Formula; Space group; Functional; Result
stannite-type CuZn2InS4; -; DFT-r2SCAN; "magnitude of the Zn quadrupole coupling constant 1.52 MHz; highest nuclear quadrupole resonance frequency of zinc 0.456 MHz; principal EFG component V_zz at the In site -1.25 ×10²¹ V/m²; asymmetry parameter of the electric field gradient at In 0.00; magnitude of the In quadrupole coupling constant 23.4 MHz; highest nuclear quadrupole resonance frequency of indium 3.90 MHz"
La2ScNiIr2Sn3; Amm2, #38; DFT-r2SCAN; "magnitude of the Sc quadrupole coupling constant 15.3 MHz; highest nuclear quadrupole resonance frequency of scandium 2.97 MHz; principal EFG component V_zz at the Ni site 3.11 ×10²¹ V/m²; asymmetry parameter of the electric field gradient at Ni 0.24; magnitude of the Ni quadrupole coupling constant 12.2 MHz; highest nuclear quadrupole resonance frequency of nickel 6.16 MHz"
BaCa2YPd; P4/mmm; DFT-r2SCAN; "magnitude of the Pd quadrupole coupling constant 242 MHz; highest nuclear quadrupole resonance frequency of palladium 72.6 MHz"
C3H7ClFN; P21/c, #14; r²SCAN+rVV10; "magnitude of the Cl quadrupole coupling constant 6.92 MHz; highest nuclear quadrupole resonance frequency of chlorine 3.52 MHz; principal EFG component V_zz at the F site 27.9 ×10²¹ V/m²; asymmetry parameter of the electric field gradient at F 0.03"
LuRuO4; P21/c, #14; DFT-r2SCAN; "magnitude of the Ru quadrupole coupling constant 29.8 MHz; highest nuclear quadrupole resonance frequency of ruthenium 8.54 MHz"
NbAuIn2; P4/mmm, #123; DFT-r2SCAN; "magnitude of the In quadrupole coupling constant 291 MHz; highest nuclear quadrupole resonance frequency of indium 48.4 MHz"
Sr2Zn3In4Al; P-4m2, #115; DFT-r2SCAN; "magnitude of the Al quadrupole coupling constant 5.38 MHz; highest nuclear quadrupole resonance frequency of aluminum 1.61 MHz"
AcFePuO6; P312; r²SCAN+U; "magnitude of the O quadrupole coupling constant 2.10 MHz; highest nuclear quadrupole resonance frequency of oxygen 0.564 MHz"